Calculated properties

Y₂NiZn intermetallic (space group P4/mmm, tetragonal)
functional: MACE-MPA-0 (machine-learned potential)
remark: without LO-TO splitting
highest optical phonon frequency at Γ: 138 1/cm

europium palladium platinum germanide (Eu₂PdPtGe₆) (space group Amm2, orthorhombic)
functional: MACE-MPA-0 (machine-learned potential)
remark: without LO-TO splitting
highest optical phonon frequency at Γ: 218 1/cm

TiNbZn₂ intermetallic (space group P4/mmm, tetragonal)
functional: HSE12
remark: without LO-TO splitting
highest optical phonon frequency at Γ: 289 1/cm

Mo₂AlRh intermetallic (space group Pmm2, orthorhombic)
functional: PET-OMat-S (machine-learned potential)
remark: without LO-TO splitting
highest optical phonon frequency at Γ: 325 1/cm

B2 CoAl, +1.2% shear strain between [110] and [001]
functional: r²SCAN
remark: without LO-TO splitting
highest optical phonon frequency at Γ: 357 1/cm

ZrAgAl intermetallic (space group P6̄m2, hexagonal), +1.5% uniaxial strain along [0001]
functional: HSE06
remark: without LO-TO splitting
highest optical phonon frequency at Γ: 307 1/cm

ordered ZnS₀.₄Se₀.₂Te₀.₄ (space group R3m, rhombohedral), +1.5% uniaxial strain along [1-100]
functional: Stillinger-Weber (force field)
remark: without LO-TO splitting
highest optical phonon frequency at Γ: 439 1/cm

cesium lutetium oxide (CsLuO₂) (space group P6₃/mmc, hexagonal)
functional: r²SCAN+D3(BJ)-ATM
remark: without LO-TO splitting
highest optical phonon frequency at Γ: 488 1/cm

Na3Ba3AsSb2 (space group P-62m)
functional: rVV10
remark: without LO-TO splitting
highest optical phonon frequency at Γ: 170 1/cm

yttrium vanadium sulfide (YVS₄) (space group P1̄, triclinic), at 2 GPa
functional: HSE06+D3
remark: without LO-TO splitting
highest optical phonon frequency at Γ: 561 1/cm

HfIr intermetallic (space group P4/mmm, tetragonal)
functional: GGA-PBEsol
remark: without LO-TO splitting
highest optical phonon frequency at Γ: 140 1/cm

Na2GaAlO4 (space group I-4)
functional: GGA-PBEsol
remark: without LO-TO splitting
highest optical phonon frequency at Γ: 748 1/cm